{"formula": "amorphous form of InGaZnO4", "case": "O atom (bonded to 3 Ga; 3.29 Å from the defect) at an O vacancy (charge 0; the missing O was bonded to 1 In, 2 Ga and 1 Zn; nearest metals Ga at 1.5 Å, Ga at 1.7 Å, Zn at 2.2 Å, In at 2.4 Å and Ga at 3.5 Å)", "xc": "DFT (r2SCAN)", "remark": "such values missed their lab check; a learned potential made the glass", "nuclear quadrupole coupling constant C_Q of ¹⁷O [MHz]": 5.48, "quadrupole asymmetry parameter η": 0.39}
{"formula": "silanol-terminated SiO2 (α-cristobalite, (101) face) with 4.9 single ≡Si–OH sites per nm²", "case": "surface O atom (bonded to Si, and to Hf of the adsorbate; 0.2 Å above the adsorbate-free surface's top heavy atom) beside reacted Hf(NEt2)4 (turned into C16H41HfN4 (with H from the slab, on O)), surface coverage 0.61 nm⁻²", "xc": "PBEsol ΔSCF on r2SCAN+rVV10 geometries", "remark": "its lab check passed, but had no case like this; other products may be lower", "O 1s XPS peak position on a binding-energy scale zeroed at the adsorbate-free surface's vacuum level and calibrated with one measured line [eV]": 535.52, "O 1s CLS relative to the substrate component [eV]": -2.42}